Q: What does PBEsol give for TlPbTeI [R3m]?
A: The elastic stiffness coefficient c13 is 21.12 GPa, the elastic stiffness coefficient c33 is 42.46 GPa, the elastic stiffness coefficient c44 is 15.60 GPa, the Poisson's ratio (Voigt–Reuss–Hill average) is 0.319, the longitudinal acoustic velocity (polycrystalline average) is 2.334 km/s and the speed of sound (shear waves, polycrystal) is 1.202 km/s.

Task: estimate the r²SCAN result for rock salt BaTe [Fm-3m, #225] (at 2 GPa).
Answer: m_e* 0.36 m0